compound  symmetry  case  theory  remark  result
α-Zn3V2O8  -  cadmium substituting for zinc (site 1 of 2), 1 in 6  PBEsol+DMFT  -  largest lasting moment of a d shell in the paramagnet 0.042 μB; largest instantaneous moment of a d shell 1.477 μB
W3Mo3Cr2N8  P3m1  C substituting for N (site 8 of 8), 12.5% C  PBEsol+DMFT  doubtful: differences from other cells or methods may come from unequal k-meshes, smearings or other settings  largest lasting moment of a d shell in the paramagnet 0.693 μB; largest instantaneous moment of a d shell 2.021 μB
La3Cr2N6  I4/mmm  -  PBEsol+DMFT  -  largest lasting moment of a d shell in the paramagnet 0.638 μB; largest instantaneous moment of a d shell 1.932 μB; mass enhancement of the quasiparticles 1.488
anti-bixbyite Mg3N2  -  nickel substituting for magnesium, 1 in 24  PBEsol+DMFT  -  largest lasting moment of a d shell in the paramagnet 1.854 μB; largest instantaneous moment of a d shell 1.903 μB
MoReSn2S8  P1, #1  -  PBEsol+DMFT  -  largest lasting moment of a d shell in the paramagnet 0.200 μB; largest instantaneous moment of a d shell 1.772 μB
MgMnBi2S4Cl2  C2/m, #12  -  PBEsol+DMFT  not the ground state  largest lasting moment of a d shell in the paramagnet 4.788 μB; largest instantaneous moment of a d shell 4.811 μB
Mo3VSe8  P-6m2, #187  -  PBEsol+DMFT  -  largest lasting moment of a d shell in the paramagnet 0.594 μB; largest instantaneous moment of a d shell 1.879 μB
Fe14AlSi  P4/mmm, #123  neutral iron vacancy (site 1 of 5), 32-atom cell  PBEsol+DMFT  -  largest lasting moment of a d shell in the paramagnet 2.255 μB; largest instantaneous moment of a d shell 2.569 μB
CrPd5Te  P4/mmm  -  PBEsol+DMFT  not the ground state  largest lasting moment of a d shell in the paramagnet 4.431 μB; largest instantaneous moment of a d shell 4.504 μB
B2 FeAl  -  niobium substituting for aluminum, 1 in 16  PBEsol+DMFT  -  largest lasting moment of a d shell in the paramagnet 0.659 μB; largest instantaneous moment of a d shell 1.748 μB
TiIrNi2Ge2  P4mm  -  PBEsol+DMFT  -  largest lasting moment of a d shell in the paramagnet 0.261 μB; largest instantaneous moment of a d shell 1.639 μB; mass enhancement of the quasiparticles 1.261
Na2PbMnCl6  R3, #146  neutral chlorine self-interstitial, 30-atom cell  PBEsol+DMFT  -  largest lasting moment of a d shell in the paramagnet 4.869 μB; largest instantaneous moment of a d shell 4.882 μB